Computed values

| Compound | Symmetry | Case | Method | Remark | Ionisation energy [eV] |
|---|---|---|---|---|---|
| MgZn2Se2Te(100) surface | #44 | d_slab = 8.3 Å | HLE17 | - | 7.17 |
| Ga2SSeTe(010) surface | #9 | d_slab = 13.7 Å | PBEsol | - | 5.37 |
| CaLaPTe | R3m | (11-20) surface, 10.8 Å film | mBEEF | - | 4.20 |
| InAlS3 | #36 | atomically thin sheet, 2 monolayers | TM | - | 6.93 |
| Ba4As2O(100) surface | #107 | d_slab = 5.1 Å | r²SCAN | - | 2.18 |
| Hg2Zn3SeTe4(11-20) surface | #160 | d_slab = 6.5 Å | N12 | - | 4.99 |
| Ga3BN2P2(11-20) surface | #156 | d_slab = 5.0 Å | r2SCAN+SOC | - | 5.57 |
| Al5P4Sb | I-4 | (100) surface, 17.7 Å film | BLYP+D3 | - | 4.53 |
| Zr3TiS8 | - | V_Zr[0] in a sheet, supercell size: 36 atoms | r2SCAN+D3(BJ)-ATM | - | 6.72 |
| RbMgMnCl6(100) surface | #5 | d_slab = 6.5 Å | PBEsol | - | 6.95 |
| β-NaFeO2-type LiInS2(100) surface | - | d_slab = 6.9 Å | optB88-vdW | - | 6.16 |
| B3N2P(100) surface | #119 | d_slab = 6.9 Å | r²SCAN | - | 4.60 |
| BaAg2SiSe2Te2(100) surface | #5 | d_slab = 14.7 Å | r²SCAN | doubtful: the cells may differ in a second way, such as a distortion that only some of them made, so their differences needn't come from the stated change | 5.06 |
| C3N2H4I | #12 | atomically thin sheet, 2 monolayers | r2SCAN+D4 | - | 5.79 |
| CuNb2O6(100) surface | #2 | d_slab = 7.3 Å | HSE06 | not the ground state | 7.49 |
| CdSn2O2Br2 | #12 | atomically thin sheet, thickness 1 layer | rVV10 | - | 6.01 |